{"compound": "scandium bismuth telluride Sc3Bi2Te", "space_group": "I4/mmm, #139", "system": "(001) slab", "method": "r²SCAN", "surface formation energy [J/m²]": 0.5}
{"compound": "La2GeAs", "space_group": "Cmcm", "system": "(010) surface", "method": "r²SCAN", "surface formation energy [J/m²]": 0.7}
{"compound": "rubidium palladium antimonide RbPd4Sb12", "space_group": "Im-3, #204", "system": "(310) slab", "method": "r²SCAN", "surface formation energy [J/m²]": 0.5}
{"compound": "L12 MnPd3", "space_group": "Pm-3m", "system": "(110) surface", "method": "r²SCAN", "surface formation energy [J/m²]": 1.8}
{"compound": "intermetallic La5Hg2", "space_group": "C2/c, #15", "system": "(011) slab", "method": "r²SCAN", "surface formation energy [J/m²]": 0.8}
{"compound": "lead lanthanum telluride PbLa2Te4", "space_group": "I-42d, #122", "system": "(112) slab", "method": "r2SCAN+rVV10", "surface formation energy [J/m²]": 0.5}
{"compound": "yttrium tungsten nitride YWN2", "space_group": "P-1, #2", "system": "(20-1) slab", "method": "r²SCAN", "remark": "perhaps lowered by a distortion", "surface formation energy [J/m²]": 1.3}
{"compound": "Ba6Sb3O", "space_group": "Cmc21, #36", "system": "(221) slab", "method": "r2SCAN+rVV10", "surface formation energy [J/m²]": 0.4}
{"compound": "hafnium zirconium oxide HfZrO", "space_group": "P21/c, #14", "system": "(11-1) slab", "method": "r²SCAN", "surface formation energy [J/m²]": 2.1}
{"compound": "strontium zirconium selenide SrZrSe3", "space_group": "Pnma, #62", "system": "(001) slab", "method": "r²SCAN", "surface formation energy [J/m²]": 0.4}
{"compound": "hafnium zirconium carbide HfZr2C3", "space_group": "Immm, #71", "system": "(130) slab", "method": "r²SCAN", "surface formation energy [J/m²]": 1.8}
{"compound": "Er3TlS", "space_group": "Pnma", "system": "(111) surface", "method": "r²SCAN", "surface formation energy [J/m²]": 1.1}